Computed values

AuCa₂Ga in Amm2; OFR2; electronic density of states near the Fermi level (within about 0.2 eV) 0.804 states/eV per atom; ⟨v_F⟩ 4.265 10⁵ m/s
Ir₃Ni₅ in Cmmm, V_Ir[0] center (next to 2 Ir and 10 Ni), 32-atom supercell; PBEsol; electronic density of states near the Fermi level (within about 0.4 eV) 1.594 states/eV per atom
S₇SeSn₃Zr in Pm, two-dimensional crystal, 1L nanosheet; LDA; electron affinity 6.1 eV
OZr₄ in R3̄, V_Zr[0] center (14-fold site), 30-site supercell, μ_Zr at the Zr-rich limit; r2SCAN; energy of formation 2.9 eV
In₂Ni₆SbSn in P6̄m2, (112̄0)-oriented surface, 6.2 Å thin film; PBEsol; electronic density of states near the Fermi level (within about 0.2 eV) 0.719 states/eV per atom
InLa₂ in Pnma, (001)-oriented surface, 9.8 Å thin film; PBEsol; surface formation energy 1.0 J/m2
Ti4InN2S in P-6m2, neutral Ti vacancy (site 2 of 2), 32-atom cell, from the pure elements; MS-PBEl (remark: doubtful: it includes the strain energy of another functional's geometry); energy of formation 2.7 eV
BiInMg in Pnma, Bi_In[0] center, 24-atom supercell; HSEsol; electronic density of states near the Fermi level (within about 0.4 eV) 0.279 states/eV per atom
MoTa₄V in I4/mmm; HSE06; bulk modulus B_0 213 GPa
ordered Al₀.₅Ga₀.₅GeSe in P2/m; rVV10; V/N 25 Å³ per atom
CaCuSn in P31m, V_Ca[0] center, 27-site supercell, all Δμ = 0 relative to the elemental phases; PBEsol; energy of formation 2.5 eV
AsFr₃ in P6₃/mmc; r2SCAN; electronic density of states near the Fermi level (within about 0.2 eV) 0.583 states/eV per atom
CoGaMnRh in F4̄3m, (110)-oriented surface, 4.1 Å thin film; r2SCAN (remark: doubtful); surface formation energy 1.8 J/m2
La4GeSb, (001) film, about 9 Å thick (on the ordered crystal's own axes); PBEsol; lattice parameter along the a axis 6.475 Å; lattice parameter b 6.601 Å; average nearest-neighbour interatomic distance 3.083 Å; out-of-plane distance between the outermost atoms 6.935 Å
ordered Sc₀.₂₅In₀.₅Al₀.₂₅N in I4̄, (100)-oriented surface, 12.0 Å thin film; r2SCAN+D3(BJ); electron affinity 5.0 eV
Sr2HgAsSb in Cmc21, (100) surface, 9.2 Å film; optB86b-vdW; ionisation energy 4.4 eV
Au4Cu2Zn3 in C2/m, (001) surface, 17.7 Å film; HSE06 (remark: doubtful: it includes the strain energy of another functional's geometry); surface formation energy 0.9 J/m2
ordered Al₀.₅Ga₀.₅N in P3m1, (112̄0)-oriented surface, 7.9 Å thin film; rSCAN; ionisation energy 5.9 eV
TaV2Fe3 in P4/mmm, neutral Fe vacancy (4-fold site), 24-atom cell; r2SCAN (remark: doubtful); average outward displacement of the defect's nearest neighbors -0.059 Å; maximum change in position of a host atom 0.162 Å
ordered MgS₀.₅Se₀.₅ in I4̄2d, (110)-oriented surface, 6.1 Å thin film; HSE06; calculated lowest direct bandgap 3.769 eV
ordered CuI₀.₇₅Cl₀.₂₅ in P4̄2m, S_I center (site 1 of 2), -1% biaxial strain in the (001) plane (indexed on the ordered cell), 8.33% S doping; PBEsol (remark: doubtful); c 5.757 Å
As₂LaMg₂, (101̄1)-oriented film, ~10 Å thick, indexed on the ordered crystal's axes, outermost As replaced by Bi; r2SCAN-L; electronic density of states near the Fermi level (within about 0.2 eV) 0.565 states/eV per atom
Ag₂CuSnTe₄ in I4̄2m, (100)-oriented surface, 12.2 Å thin film; r2SCAN; work function φ 4.9 eV
GaNi₂Zr, (110)-oriented film, thickness ≈ 8 Å, In substituted for the outermost Ga; MVS; electronic density of states near the Fermi level (within about 0.2 eV) 0.621 states/eV per atom
PrZnSbO in P4/nmm, (101) surface, 3.7 Å film; PBEsol; magnetic moment 0.5 μB per atom
Engel's salt (KMgH₉C₂O₁₀), Oᵢ[0] center, 46-site supercell, all Δμ = 0 relative to the elemental phases; r2SCAN (remark: doubtful: it includes the strain energy of another functional's geometry); energy of formation 2.8 eV
B₄Mn₃ in Immm; HSE06; magnetic moment 1.1 μB per atom
PtSe₆V₂ in C2/m, two-dimensional crystal, 1L nanosheet; PBEsol; electronic density of states near the Fermi level (within about 0.2 eV) 0.387 states/eV per atom; spin polarisation of the electronic states near the Fermi level 12.95 %; max. atomic spin moment m_s 0.989 Bohr magnetons
ordered Hf₀.₇₅Ti₀.₂₅Se₂ in P3̄m1, As_Se center (site 3 of 4), substitution level 1/24; HSE06+D3(BJ); substitution energy E_sub 1.8 eV
wurtzite magnesium sulfide in P6₃mc; GW (G0W0 from r2SCAN); calculated lowest direct bandgap 5.242 eV
N₆Sc₅Y in P4/mmm, Pb_Sc center (site 2 of 3), substitution level 1/20; MACE-MPA-0+D3(BJ) (machine-learned potential); substitution energy E_sub 6.4 eV
ordered Sn₀.₂Ge₀.₈S₀.₄Te₀.₆ in R3m, (112̄0)-oriented surface, 6.1 Å thin film; r2SCAN; calculated bandgap 0.9 eV